Computed values

HSE06 ΔSCF on r2SCAN+rVV10 geometries run on amorphous Al2O3 with 7.2 OH per nm², surface Al atom (bonded to 5 O, and to F of the adsorbate; 1.8 Å below the adsorbate-free surface's top heavy atom) beside intact adsorbed SF4, coverage 0.90 per nm² (remark: its lab check passed, but had no case like this; one small patch, and a learned potential made the glass; the surface is metastable, as it has a lower form; partly dissociated, with a bond stretched by over 18%; at best metastable, as a reacted form is lower) finished: core-level Al 2p3/2 binding-energy shift (relative to the substrate's own line) = 0.87 eV
r2SCAN ΔSCF on r2SCAN+rVV10 geometries run on NiAl(110) (clean surface), surface Al atom (bonded to 6 Ni and 3 Al, and to S of the adsorbate; 0.1 Å above the adsorbate-free surface's top heavy atom) beside intact adsorbed COS, coverage 1.08 per nm² (remark: its lab check passed, but had no case like this; at best metastable, as a reacted form is lower) finished: core-level Al 2p3/2 binding-energy shift (relative to the substrate's own line) = 0.25 eV, initial-state part of the Al 2p3/2 shift (relative to the substrate's own line) = 0.36 eV, final-state (screening) part of the Al 2p3/2 shift (relative to the substrate's own line) = -0.11 eV
PBEsol ΔSCF on r2SCAN+rVV10 geometries run on bare AlN(10-10), surface Al atom (bonded to 3 N, and to N of the adsorbate; level with the adsorbate-free surface's top heavy atom; one of 2 alike) beside reacted SiH(NMe2)3 (split into C4H13N2Si (on Al and N) and C2H6N (on Al)), coverage 1.08 per nm² (remark: its lab check passed, but had no case like this; other products may be lower) finished: core-level Al 2p3/2 binding-energy shift (relative to the substrate's own line) = 0.09 eV
PBEsol ΔSCF on r2SCAN+rVV10 geometries run on RuAl(110) (clean surface), surface Al atom (bonded to 6 Ru and 3 Al, and to C and Co of the adsorbate; 0.1 Å below the adsorbate-free surface's top heavy atom) beside intact adsorbed dicobalt hexacarbonyl tert-butylacetylene, coverage 1.00 per nm² (remark: its lab check passed, but had no case like this; at best metastable, as a reacted form is lower) finished: core-level Al 2p3/2 binding-energy shift (relative to the substrate's own line) = 0.40 eV